First-principles data

DFT (PBEsol) gives Hf2Zr2C3N (R-3m) (-2.4% (0001) biaxial strain) a strain perpendicular to the (0001) plane of 1.381 %.
DFT-LDA gives RuCoNiSi6 (P3m1) (+1.5% (0001) biaxial strain) (remark: doubtful) a strain perpendicular to the (0001) plane of -1.040 %.
PBE+D3(BJ) predicts that elemental selenium (P3121) (-2% (0001) biaxial strain) has a strain perpendicular to the (0001) plane of 1.160 %.
DFT (PBE) predicts that MoCo (R-3m) (+1.5% (0001) biaxial strain) has a strain perpendicular to the (0001) plane of -0.807 %.
DFT (PBE) gives α-manganese monotelluride (P63/mmc) (+2.4% (0001) biaxial strain) a strain perpendicular to the (0001) plane of -2.104 %.
DFT (PBEsol) gives LiAu2 (P-3m1) (+1.2% (0001) biaxial strain) a strain perpendicular to the (0001) plane of -0.672 %.
DFT (PBEsol) gives Ca3Ag3PAs2 (P-6) (-1.2% (0001) biaxial strain) a strain perpendicular to the (0001) plane of 0.905 %.
DFT (PBE) predicts that ordered Ge1.5Si1.5N4 (P-6) (-0.75% (0001) biaxial strain) has a strain perpendicular to the (0001) plane of 0.315 %.
PBE+D3(BJ) predicts that ordered Hf0.5Zr0.5SSe (P-3m1) (-2% (0001) biaxial strain) has a strain perpendicular to the (0001) plane of 0.898 %.
DFT (PBE) gives ZrTaCN (R3m) (+1.5% (0001) biaxial strain) a strain perpendicular to the (0001) plane of -1.119 %.
DFT (PBEsol) gives TiCrN2 (P-3m1) (-1% (0001) biaxial strain) a strain perpendicular to the (0001) plane of 0.764 %.
PBE+D3(BJ) predicts that CdI2-type hafnium(IV) selenide (+3% (0001) biaxial strain) has a strain perpendicular to the (0001) plane of -1.276 %.
r2SCAN meta-GGA predicts that Zn4InScO7 (P63/mmc) (+3% (0001) biaxial strain) has a strain perpendicular to the (0001) plane of -2.424 %.
DFT (PBEsol) gives MgTi4O8 (R-3m) (+1% biaxial strain in the (0001) plane) a strain perpendicular to the (0001) plane of -0.739 %.
DFT (PBEsol) predicts that Yb2RbTlS2Se2 (R3m) (-2.4% (0001) biaxial strain) has a strain perpendicular to the (0001) plane of 2.234 %.
r2SCAN meta-GGA predicts that W2NbCrN4 (P3m1) (-1% (0001) biaxial strain) has a strain perpendicular to the (0001) plane of 0.513 %.